rMS-RPBEl run on Fe3CrV4 [P4/mmm] (remark: doubtful: it includes the strain energy of another functional's geometry) finished: formation energy from the elements = -0.13 eV/atom
AM05 run on FeKSe2 [C2/c], (001) in-plane biaxial strain of -1.5% finished: magnetization M = 0.00 μ_B/atom
LC-ωPBE run on Bi3O4At [P4/mmm] finished: calculated VBM–CBM gap = 6.07 eV
r²SCAN+D3(BJ) run on BiInS [C2/m] (remark: doubtful) finished: hole effective mass (harmonic mean over directions) = 0.219 m0
DFT-PBEsol run on HgPdLa2Sb2O2 [P-4m2] finished: formation energy from the elements = -1.76 eV/atom
PET-OMat-S (machine-learned potential) run on Mn5B2 [C2/c] finished: cell volume per atom = 9.4 Å3/atom
DFT-r2SCAN run on SnSiO4 [P312] finished: cell volume per atom = 19.4 Å3/atom
AM05 run on Ni4Pt4Ta [I4/mmm] (remark: doubtful: it includes the strain energy of another functional's geometry) finished: formation energy from the elements = -0.28 eV/atom
DFT-PBEsol run on In2Al3P2Sb3 [Cm], lattice fixed to that of Al3In2As2Sb3 finished: calculated Eg (direct) = 0.515 eV
DFT-HSE06 run on Ge2Sn2S3Te [Cm] finished: calculated VBM–CBM gap = 0.43 eV
PET-OMat-S (machine-learned potential) run on Cu4Zn2Ru [R3m] finished: elastic stiffness c44 = 34.27 GPa, ν (Hill average) = 0.345, vL (polycrystal) = 4.692 km/s, polycrystalline transverse sound velocity = 2.281 km/s, θD from elastic constants = 325.0 K
MACE-MPA-0+D3(BJ) (machine-learned potential) run on CuSiAsS [R3m] finished: elastic stiffness c44 = 27.63 GPa, ν (Hill average) = 0.335, vL (polycrystal) = 5.375 km/s, polycrystalline transverse sound velocity = 2.679 km/s, θD from elastic constants = 337.7 K
M06-SX run on VNbZnO6 [Cm] finished: calculated Eg (direct) = 4.678 eV
DFT-r2SCAN run on Ru3WZr2Si3 [Amm2], (001) in-plane biaxial strain of -1.5% finished: cell volume per atom = 14.9 Å3/atom
DFT-PBEsol run on K3SbO4 [P-43n] finished: calculated Eg (direct) = 2.806 eV
DFT (LDA) run on BiPbTe3 [P21/m], lattice fixed to that of GeBiTe3 finished: average DOS within approximately ±0.2 eV of the Fermi level = 0.495 states/eV per atom
PBEsol+SOC run on Al3PtFe2 [P4/mmm] finished: magnetization M = 0.08 μ_B/atom
DFT-r2SCAN run on Al2CoFe5 [Pbam], lattice fixed to that of Fe5CoGa2 (remark: doubtful: two programs disagree under PBEsol) finished: average DOS within approximately ±0.4 eV of the Fermi level = 0.523 states/eV per atom
DFT-PBEsol run on GaNaTe2 [I4/mcm] finished: cell volume per atom = 27.7 Å3/atom
DFT-PBEsol run on HfTi3Si2Ge2 [Pm], +1.5% uniaxial strain along [001], other dimensions held finished: average DOS within approximately ±0.2 eV of the Fermi level = 0.315 states/eV per atom, strain energy per atom = 2.255 meV atom⁻¹, uniaxial stress (+ tensile, − compressive) = 3.148 GPa
HSE03+SOC run on C4H5N3Te [P-1] finished: calculated VBM–CBM gap = 3.35 eV
DFT-r2SCAN run on MnVTa [Imma] finished: average DOS within approximately ±0.2 eV of the Fermi level = 0.875 states/eV per atom
DFT-PBEsol run on Hf3GeO8 [Cmmm] finished: formation energy from the elements = -2.86 eV/atom
DFT-PBEsol run on Al5Ga3N6Sb2 [Cm] finished: average DOS within approximately ±0.4 eV of the Fermi level = 0.192 states/eV per atom
r²SCAN+D3(BJ) run on potassium uranate (K2UO4) [I4/mmm] finished: wavenumber of the lowest-lying optical phonon at the Brillouin zone centre (negative if imaginary) = 102.9 cm⁻¹, average electronic part of the relative permittivity = 3.579, zero-frequency electronic refractive index (directional average) = 1.892, birefringence (ne − no) = -0.241
DFT-PBEsol run on germanium dioxide (GeO2) [Pbca] finished: calculated Eg (direct) = 1.997 eV; vs observed: GeO2 (rutile, P42/mnm): band gap 4.68 eV
DFT-PBEsol run on W3GeSi5 [I4mm] finished: average DOS within approximately ±0.2 eV of the Fermi level = 0.105 states/eV per atom
DFT-r2SCAN run on AgRuF6 [R-3], uniaxially strained by -1.2% along [0001] (remark: doubtful) finished: hole effective mass (harmonic mean over directions) = 1.447 m0
DFT-HSE06 run on GaCoVRu [F-43m] finished: wavenumber of the lowest-lying optical phonon at the Brillouin zone centre (negative if imaginary) = 209.6 cm⁻¹
DFT-r2SCAN run on Sn4Ni [P3121] finished: average DOS within approximately ±0.4 eV of the Fermi level = 0.423 states/eV per atom
TPSS run on Au2TlRbI4 [I222] (remark: doubtful: it includes the strain energy of another functional's geometry) finished: formation energy from the elements = -0.60 eV/atom
MS1 run on HfK2HF5 [Amm2], under 8 GPa pressure finished: strong optical absorption onset E_onset at 10 μm⁻¹ = 6.176 eV, reflectance at 589 nm = 5.919 %, refractive index at 589 nm = 1.643, extinction coefficient at 589 nm = 0.000, refractive index at 193 nm = 2.186, extinction coefficient at 193 nm = 0.509